Computed values

1. VTaO4 (space group C2/m): DFT (r2SCAN) unit cell dimension a 12.62 Å, b 3.831 Å, c 6.638 Å
2. BaIr4In6, (001) surface slab, thickness t ≈ 10 Å (ordered-cell indices), Ga substitution at the outermost In sites: DFT (r2SCAN) density of states N(E) averaged over approximately E_F ± 0.2 eV 0.625 states/eV per atom
3. tetragonal TaFe4Al3 (space group No. 123), (1 1 0) surface, film 10.3 angstroms in thickness: DFT (r2SCAN) (remark: doubtful) work function Φ 4.68 eV
4. TaMnNiRh5 (space group Pmmm): r2SCAN+rVV10 calculated E_g 0.00 eV
5. cubic La2AuGe (space group No. 225), (1 1 0) surface, film 7.9 angstroms in thickness: PET-OMat-S (machine-learned potential) γ_surf 0.68 J/m2
6. Al8AsP3Sb4 (space group R-3m): LAK (remark: doubtful: it includes the strain energy of another functional's geometry) heat of formation 0.02 eV atom⁻¹
7. rhombohedral IrPd3Al4 (space group No. 146), neutral vacant iridium site, 32 atoms per supercell, pure elements as reference: r2SCAN+SOC defect formation enthalpy ΔH_f 2.27 eV
8. rhombohedral RbErO2 (space group No. 166), (11-20) surface, film 3.4 angstroms in thickness: DFT (r2SCAN) (remark: doubtful: the cell isn't fully relaxed) electron affinity (EA) 1.23 eV
9. tetragonal Cs2OsO2Cl4 (space group No. 139): HISS electron effective mass m* 4.82 m₀
10. orthorhombic TiCuB (space group No. 63), (0 0 1) surface, film 7.5 angstroms in thickness: DFT (LDA) (remark: doubtful: it includes the strain energy of another functional's geometry) γ_surf 3.24 J/m2
11. monoclinic Sc2SeSTe (space group No. 8): DFT (LDA) (remark: doubtful: the gap is so narrow that the bands may be inverted) electron effective mass m* 0.49 m₀
12. Zr2PtSi2 (space group Immm), (100) surface, 3.8 Å film: DFT (r2SCAN) work function Φ 3.98 eV
13. orthorhombic Ni3Fe5 (space group No. 65): DFT-PBEsol mass per unit volume 8.714 g/cm3, average nearest-neighbor distance 2.463 Å, unit cell dimension a 6.958 Å, b 7.149 Å, c 3.489 Å, average nearest-neighbor distance around Fe (CN = 12) 2.487 Å
14. orthorhombic In2BiTe (space group No. 63), (0 0 1) surface, film 15.3 angstroms in thickness: DFT-PBEsol work function Φ 4.33 eV
15. La2S2Po (space group P-3m1): DFT-PBEsol C13 39.93 GPa, C33 78.69 GPa, C44 33.85 GPa, Hill-averaged Poisson ratio 0.315
16. tetragonal ZrTa2Nb3 (space group No. 123), neutral vacant zirconium site, 24 atoms per supercell, pure elements as reference: DFT (r2SCAN) defect formation enthalpy ΔH_f 3.12 eV
17. orthorhombic BaAuAs (space group No. 63): MACE-MPA-0 (machine-learned potential) atomic volume 28.2 Å^3/atom
18. orthorhombic GaSbO4 (space group No. 30): DFT (r2SCAN) calculated E_g 2.03 eV
19. tetragonal Ti2NbCN2 (space group No. 139): r2SCAN-L density of states N(E) averaged over approximately E_F ± 0.2 eV 0.365 states/eV per atom
20. rhombohedral KLuO2 (space group No. 166), (11-20) surface, film 5.0 angstroms in thickness: DFT (r2SCAN) electron affinity (EA) 1.49 eV
21. orthorhombic SnGeO4 (space group No. 47), (0 0 1) surface, film 9.8 angstroms in thickness: DFT (r2SCAN) electron affinity (EA) 5.52 eV
22. Pb3Sn2Se2Te3 (space group R3m): PET-OMat-S (machine-learned potential) heat of formation -0.42 eV atom⁻¹
23. Hf3Rh2PdGaAl2 (space group Cm), Co substituting for Rh, 1 in 6: DFT (r2SCAN) density of states N(E) averaged over approximately E_F ± 0.4 eV 0.436 states/eV per atom
24. CoS2Cl2 (space group C2/m): r2SCAN+rVV10 (remark: doubtful) electron effective mass m* 0.79 m₀